Computed values

We ran r²SCAN+D3(BJ) on HfNbCN (P21/m) and found that its near-Fermi-level density of states (DOS, window half-width ≈ 0.4 eV) is 0.315 states/eV per atom and its energy per atom referenced to the R3m atomic arrangement is -8.194 meV per atom. When Nb8Al2C3N3 (P-3m1) (+0.75% uniaxial strain along [0001]) is calculated with DFT-PBE, the near-Fermi-level density of states (DOS, window half-width ≈ 0.4 eV) is 0.411 states/eV per atom, the strain energy is 0.615 meV per atom and the σ (uniaxial, tension positive) is 2.092 GPa. We ran DFT-r2SCAN on tetragonal platinum phosphide Pt3P (I-4, #82) and found that its near-Fermi-level density of states (DOS, window half-width ≈ 0.4 eV) is 0.510 states/eV per atom. We ran DFT (LDA) on trigonal MoReS2Te2 (P3m1, #156) (ε_biax = +1.5% in the (0001) plane) and found that its near-Fermi-level density of states (DOS, window half-width ≈ 0.4 eV) is 0.490 states/eV per atom. When TaNbC (P3m1) (P3m1 order with 10% unlike pairs) is calculated with DFT-PBE, the near-Fermi-level density of states (DOS, window half-width ≈ 0.4 eV) is 0.388 states/eV per atom and the energy measured from that of the P3m1 ordering with an unlike-pair fraction of 40% is 2.193 meV per atom. When orthorhombic W2GeSiTe8 (Pmmm, #47) is calculated with r²SCAN+rVV10, the near-Fermi-level density of states (DOS, window half-width ≈ 0.4 eV) is 0.800 states/eV per atom. We ran DFT-r2SCAN on Ru3RhCo2Al6 (Cmmm) (+0.8% biaxial strain in the (001) plane) and found that its near-Fermi-level density of states (DOS, window half-width ≈ 0.4 eV) is 0.517 states/eV per atom, its strain energy is 2.039 meV per atom and its mean in-plane stress σ∥ (positive = tensile) is 3.309 GPa. When monoclinic titanium tantalum silicide TiTaSi2 (Pm, #6) is calculated with DFT-r2SCAN, the near-Fermi-level density of states (DOS, window half-width ≈ 0.4 eV) is 0.484 states/eV per atom. When monoclinic In6PAs2Sb3 (Cm, #8) (ε_biax = +0.5% in the (100) plane) is calculated with DFT-PBE, the near-Fermi-level density of states (DOS, window half-width ≈ 0.4 eV) is 0.435 states/eV per atom, the strain energy is 0.060 meV per atom and the mean in-plane stress σ∥ (positive = tensile) is 0.358 GPa. We ran DFT (LDA) on orthorhombic Fe2SiO4 (Fmm2, #42) (strained +4.5% in shear between [010] and [100]) (remark: doubtful) and found that its near-Fermi-level density of states (DOS, window half-width ≈ 0.4 eV) is 0.590 states/eV per atom. When rhombohedral ruthenium manganese selenide RuMn3Se8 (R-3, #148) is calculated with optB88-vdW, the near-Fermi-level density of states (DOS, window half-width ≈ 0.4 eV) is 0.501 states/eV per atom, the spin polarization near the Fermi level is -85.67 % and the max. atomic spin moment ms is 1.178 μ_B. We ran revPBE on Zr4RuPt3Si4 (Pm) (+3% uniaxial strain along [010]) and found that its near-Fermi-level density of states (DOS, window half-width ≈ 0.4 eV) is 0.534 states/eV per atom.